Calculated properties

* Al-N bond cleavage of AlF$_2$(H$_2$O)-NHAl(OH)$_2$(H$_2$O) by aqueous H$_2$O$_2$ on a path conserving the O-O bond of H$_2$O$_2$, with AlF$_2$(H$_2$O)-NHAl(OH)$_2$(H$_2$O) a cluster model of AlN, plus 3 explicit H2O, etchant conc. 1 M, route beginning with attachment of the incoming group to the metal: ωB97M-V/SMD//B3LYP-D4 (remark: this method missed its lab check; the metal has fewer neighbors than in many solids, so may react far more easily than its film; the metal may hold too few waters; ωB97M-V's barriers on metals are below measured ones; forms with a further bridge, which can be much lower, were left out) Gibbs energy barrier at 25 °C (largest rise from the reactants or any minimum reached first) 64.0 kJ/mol, log10 of the Eyring rate per bond in s⁻¹ (25 °C, 1 mol/L of etchant) 1.6
* Si-C scission of SiF$_3$-C$_2$H$_5$ by OH⁻ in water, modelling a low-k film before or after plasma exposure, 3 additional explicit water molecules, 1 M etchant, associative pathway, not the lowest path found: DLPNO-CCSD(T)/CBS//B3LYP-D4 plus ωB97M-V/SMD solvation (remark: this method missed its lab check) Gibbs energy barrier at 25 °C (largest rise from the reactants or any minimum reached first) 154.6 kJ/mol
* aqueous-phase hydrolysis of the Si-C linkage by H$_3$O⁺ in the Si(OH)$_3$-CH$_3$ cluster representing a low-κ organosilicate dielectric, 1 M etchant, +4 explicit H2O, dissociative route: LC-ωPBE-D3(BJ)/SMD//B3LYP-D4 (remark: this method missed its lab check; a structure keeps a stray imaginary mode; probably too high, as the hydronium must stay beside the bond) Gibbs energy barrier at 25 °C (largest rise from the reactants or any minimum reached first) 169.0 kJ/mol, log10 of the Eyring rate per bond in s⁻¹ (25 °C, 1 mol/L of etchant) -16.8
* Ta–O bond cleavage in TaO(OH)$_2$-OTaO(OH)$_2$ (a cluster model of Ta$_2$O$_5$) by H$_3$PO$_4$ in aqueous solution, plus 4 explicit H2O, etchant conc. 1 M, route beginning with attachment of the incoming group to the metal: LC-ωPBE-D3(BJ)/SMD//B3LYP-D4 (remark: this method missed its lab check; the metal has fewer neighbors than in many solids, so may react far more easily than its film; the metal may hold too few waters; ωB97M-V's barriers on metals are below measured ones; forms with a further bridge, which can be much lower, were left out) Gibbs energy barrier at 25 °C (largest rise from the reactants or any minimum reached first) 63.2 kJ/mol, log10 of the Eyring rate per bond in s⁻¹ (25 °C, 1 mol/L of etchant) 1.7
* combined attack of HF and H$_3$O⁺ on a Sc(OH)F(H$_2$O)-OSc(OH)$_2$(H$_2$O) cluster representing Sc$_2$O$_3$ with Sc–O bond rupture in aqueous medium, reactants plus 3 explicit H2O, preformed etchant complex conc. 1 M, incoming group attaches to the metal first: ωB97M-V/C-PCM//B3LYP-D4 (remark: this method missed its lab check; another path, with a much lower barrier, may be taken instead; the metal has fewer neighbors than in many solids, so may react far more easily than its film; the metal may hold too few waters; ωB97M-V's barriers on metals are below measured ones; forms with a further bridge, which can be much lower, were left out) Gibbs energy barrier at 25 °C (largest rise from the reactants or any minimum reached first) 38.3 kJ/mol, log10 of the Eyring rate per bond in s⁻¹ (25 °C, 1 mol/L of preassociated etchant) 6.1
* Ga-N bond cleavage of Ga(NH$_2$)$_2$(NH$_3$)-NHGa(NH$_2$)$_2$(NH$_3$) by aqueous H$_2$O$_2$ on a path conserving the O-O bond of H$_2$O$_2$, with Ga(NH$_2$)$_2$(NH$_3$)-NHGa(NH$_2$)$_2$(NH$_3$) a cluster model of GaN, 3 additional explicit water molecules, 1 M etchant, alternative to the lowest pathway found, incoming group binds to the metal first: LC-ωPBE-D3(BJ)/SMD//B3LYP-D4 (remark: this method missed its lab check; the metal has fewer neighbors than in many solids, so may react far more easily than its film; the metal may hold too few waters; ωB97M-V's barriers on metals are below measured ones; forms with a further bridge, which can be much lower, were left out) Gibbs energy barrier at 25 °C (largest rise from the reactants or any minimum reached first) 45.9 kJ/mol
* Si–N bond-breaking reaction between HF$_2$⁻ and SiF$_2$-NH in the Si3N4 model ring SiF$_2$NH(SiH$_2$NH) under aqueous conditions, 3 extra explicit H2O, [etchant] = 1 M, associative pathway: DLPNO-CCSD(T)/CBS//B3LYP-D4 plus ωB97M-V/SMD solvation (remark: this method missed its lab check; rough, as its top isn't a saddle; ωB97M-V's Si-N barriers are far below those from measured etch rates) Gibbs energy barrier at 25 °C (largest rise from the reactants or any minimum reached first) 29.6 kJ/mol, log10 of the Eyring rate per bond in s⁻¹ (25 °C, 1 mol/L of etchant) 7.6
* the aqueous oxidation of the Ge-Ge bond of Ge(OGeH3)3-GeH3 (a cluster model of germanium under its native oxide) by HO2⁻, 3 further explicit waters, etchant at 1 mol/L, an alternative to the lowest path found, multistep oxidation: LC-ωPBE-D3(BJ)/SMD//B3LYP-D4 (remark: this method missed its lab check; rough, as a constrained structure stands in for a saddle; ωB97M-V's barriers for Ge and SiGe are far above those from measured etch rates) Gibbs energy barrier at 25 °C (largest rise from the reactants or any minimum reached first) 127.8 kJ/mol
* the aqueous cleavage of the Si-N bond of Si(NHSiH3)2(NH2)-NHSiH3 (a cluster model of silicon nitride) by H2PO4⁻, 3 further explicit waters, etchant at 1 mol/L, associative path: LC-ωPBE-D3(BJ)/SMD//B3LYP-D4 (remark: this method missed its lab check; ωB97M-V's Si-N barriers are far below those from measured etch rates) Gibbs energy barrier at 25 °C (largest rise from the reactants or any minimum reached first) 33.3 kJ/mol, log10 of the Eyring rate per bond in s⁻¹ (25 °C, 1 mol/L of etchant) 7.0
* aqueous oxidation of the Si-Si bond of Si(OH)3-SiH2PH2 (a cluster model of phosphorus-doped silicon) by HO2⁻, 3 more waters included explicitly, 1 mol dm⁻³ etchant, oxidation proceeds stepwise: ωB97M-V/SMD//B3LYP-D4 (remark: this method missed its lab check) Gibbs energy barrier at 25 °C (largest rise from the reactants or any minimum reached first) 43.6 kJ/mol, log10 of the Eyring rate per bond in s⁻¹ (25 °C, 1 mol/L of etchant) 5.2, log10 of the second-order Eyring rate constant per bond in L mol⁻¹ s⁻¹ (25 °C, dilute limit) 8.1
* Ge–Si oxidation reaction between HO$_2$⁻ and the Ge(SiH$_3$)F$_2$–SiH$_3$ molecular cluster model of SiGe in aqueous solution, 3 further explicit waters, etchant at 1 mol/L, a third alternative to the lowest path found, multistep oxidation: ωB97M-V/SMD//B3LYP-D4 (remark: this method missed its lab check; rough, as a constrained structure stands in for a saddle; ωB97M-V's barriers for Ge and SiGe are far above those from measured etch rates) Gibbs energy barrier at 25 °C (largest rise from the reactants or any minimum reached first) 63.7 kJ/mol
* aqueous oxidation of the Si-As bond of SiH2(OH)-AsH2 (a cluster model of arsenic-doped silicon) by H2O2 with HCl, nonconcerted oxidation, 3 additional explicit H₂O, 1 M preformed etchant complex: ωB97M-V/SMD//B3LYP-D4 (remark: this method missed its lab check) Gibbs energy barrier at 25 °C (largest rise from the reactants or any minimum reached first) 89.1 kJ/mol, log10 of the Eyring rate per bond in s⁻¹ (25 °C, 1 mol/L of preassociated etchant) -2.8